Calculated properties

[DFT-PBEsol] NaVO₂ in C2/m, +1.6% equibiaxial strain in (100): longest distance from Na to its first shell of neighbours = 2.362 Å, strain normal to the (100) plane = -1.248 %
[DFT-PBEsol] NaCO₂ in P2₁/c, +1% [010] uniaxial strain: longest distance from Na to its first shell of neighbours = 2.522 Å, mean transverse strain = -0.399 %
[DFT-PBEsol] NaTlSb₂Se₄ in C2/m, -1% [001] uniaxial strain: longest distance from Na to its first shell of neighbours = 3.045 Å, mean transverse strain = 0.343 %
[DFT-PBEsol] monoclinic NaN₃, under 1.5 GPa pressure: longest distance from Na to its first shell of neighbours = 2.472 Å, change in volume = -7.933 %